Simulation summary

Crystal & System & Functional & Remark & Passivation reaction energy (negative if exothermic) exchanging atoms with F2 molecules and O2 molecules (Fermi level at mid-gap of monolayer WS2) [eV] \\
\hline
an O dangling bond (backed by two Hf) with F in place of the O near the interface of amorphous HfO2 on monolayer WS2 & 1.2 Å into the amorphous HfO2 from interface 1 & HISS & one site in one model; not checked against measurements & -2.31 \\